Simulation summary

We ran PET-MAD, harmonic, on a structure that the potential relaxed and DFT didn't on trigonal Cu2Ge2Te3 (space group P3_1, #144) and found that its MLIP-predicted lowest ω_opt(Γ) (< 0 if imaginary) is 38 1/cm, its highest Γ-point phonon frequency without LO-TO splitting (machine-learning potential) is 247 1/cm, its MLIP-predicted frequency of the softest cell-doubling mode (negative for an unstable mode) is 25 1/cm, its largest imaginary phonon frequency from a machine-learning potential (given as negative, 0 if none) is 0 1/cm, its upper limit of the phonon spectrum predicted by an ML potential is 247 1/cm and its mean phonon frequency ⟨ω⟩ (MLIP) is 133 1/cm.

When orthorhombic ScZr3N5 (space group Cmcm, #63) is calculated with PET-MAD, harmonic, on a structure that the potential relaxed and DFT didn't, the MLIP-predicted lowest ω_opt(Γ) (< 0 if imaginary) is 57 1/cm, the highest Γ-point phonon frequency without LO-TO splitting (machine-learning potential) is 666 1/cm, the MLIP-predicted frequency of the softest cell-doubling mode (negative for an unstable mode) is 37 1/cm, the largest imaginary phonon frequency from a machine-learning potential (given as negative, 0 if none) is 0 1/cm, the upper limit of the phonon spectrum predicted by an ML potential is 696 1/cm and the mean phonon frequency ⟨ω⟩ (MLIP) is 365 1/cm.

We ran PET-MAD, harmonic, on a structure that the potential relaxed and DFT didn't on Pt2O2(SeO3) (space group Cmcm) and found that its MLIP-predicted lowest ω_opt(Γ) (< 0 if imaginary) is 73 1/cm, its highest Γ-point phonon frequency without LO-TO splitting (machine-learning potential) is 791 1/cm, its MLIP-predicted frequency of the softest cell-doubling mode (negative for an unstable mode) is 24 1/cm, its largest imaginary phonon frequency from a machine-learning potential (given as negative, 0 if none) is 0 1/cm, its upper limit of the phonon spectrum predicted by an ML potential is 795 1/cm and its mean phonon frequency ⟨ω⟩ (MLIP) is 371 1/cm.

We ran PET-OMat, harmonic, on a structure that the potential relaxed and DFT didn't on CoZnPF (space group Cmc21) and found that its MLIP-predicted lowest ω_opt(Γ) (< 0 if imaginary) is -43 1/cm, its highest Γ-point phonon frequency without LO-TO splitting (machine-learning potential) is 473 1/cm, its MLIP-predicted frequency of the softest cell-doubling mode (negative for an unstable mode) is -51 1/cm, its largest imaginary phonon frequency from a machine-learning potential (given as negative, 0 if none) is -51 1/cm and its upper limit of the phonon spectrum predicted by an ML potential is 486 1/cm.